First-principles data

1. indium thallium sulfide InTlS2 (space group I4/mcm): PBEsol elastic constant C33 60.75 GPa, elastic constant C44 13.91 GPa, Poisson's ratio (Hill average) 0.230, longitudinal speed of sound in a polycrystal 2.830 km/s, transverse speed of sound in a polycrystal 1.676 km/s, elastic Debye temperature 188.5 K
2. Pt2CuAl3 intermetallic (space group P-3m1): PBEsol elastic constant C33 300.1 GPa, elastic constant C44 51.60 GPa, Poisson's ratio (Hill average) 0.358, longitudinal speed of sound in a polycrystal 4.836 km/s, transverse speed of sound in a polycrystal 2.273 km/s, elastic Debye temperature 317.1 K